LaIr₅ [No. 191] by r2SCAN → reflectivity at 450 nm 59 %, reflectivity at 550 nm 65 %, reflectivity at 633 nm 69 %, reflectivity at 650 nm 70 %
Hf₄C₂AsP [No. 187] by r2SCAN → reflectivity at 450 nm 39 %, reflectivity at 550 nm 40 %, reflectivity at 633 nm 43 %, reflectivity at 650 nm 43 %
HfZr₂Sn₂ [No. 127] by r2SCAN → reflectivity at 450 nm 44 %, reflectivity at 550 nm 46 %, reflectivity at 633 nm 49 %, reflectivity at 650 nm 49 %
Sr2GaBi5 [I4mm] by r²SCAN+rVV10 → reflectivity at 450 nm 68 %, reflectivity at 550 nm 71 %, reflectivity at 633 nm 71 %, reflectivity at 650 nm 70 %
VMo₁₅ [No. 65] by r2SCAN → reflectivity at 450 nm 59 %, reflectivity at 550 nm 58 %, reflectivity at 633 nm 61 %, reflectivity at 650 nm 61 %
La2Rh2Au [P4/mbm] by r2SCAN → reflectivity at 450 nm 52 %, reflectivity at 550 nm 55 %, reflectivity at 633 nm 58 %, reflectivity at 650 nm 57 %
SrCuZnGa₂ [No. 119] by r2SCAN → reflectivity at 450 nm 47 %, reflectivity at 550 nm 55 %, reflectivity at 633 nm 60 %, reflectivity at 650 nm 61 %
MgPd₅Pt₂ [No. 55] by r2SCAN → reflectivity at 450 nm 65 %, reflectivity at 550 nm 68 %, reflectivity at 633 nm 71 %, reflectivity at 650 nm 71 %
Au₃Sn₂Sb₂ [No. 12] by r²SCAN+rVV10 → reflectivity at 450 nm 69 %, reflectivity at 550 nm 71 %, reflectivity at 633 nm 69 %, reflectivity at 650 nm 69 %
Ca2YSn9 [P4/mmm] by r2SCAN → reflectivity at 450 nm 75 %, reflectivity at 550 nm 81 %, reflectivity at 633 nm 81 %, reflectivity at 650 nm 81 %
La₂MgZn₆ [No. 164] by r2SCAN → reflectivity at 450 nm 64 %, reflectivity at 550 nm 63 %, reflectivity at 633 nm 65 %, reflectivity at 650 nm 66 %
ScCoGa₂ [No. 63] by r2SCAN → reflectivity at 450 nm 49 %, reflectivity at 550 nm 49 %, reflectivity at 633 nm 51 %, reflectivity at 650 nm 52 %